DFT-r2SCAN run on GaPt2CaSi (I4mm, tetragonal) finished: DOS near EF (about ±0.2 eV) = 0.518 states/eV per atom, free-carrier plasma energy averaged over all directions = 4.936 eV, Drude ħω_p (ab-plane component) = 5.060 eV, ωp ∥ c = 4.677 eV, orientation-averaged ρλ product = 11.98 10⁻¹⁶ Ω m², basal-plane resistivity scaling figure of merit (ρ0λ) = 10.36 10⁻¹⁶ Ω m²
rVV10 run on InAs (indium monoarsenide) (P4/nmm, tetragonal) (remark: doubtful) finished: DOS near EF (about ±0.2 eV) = 0.249 states/eV per atom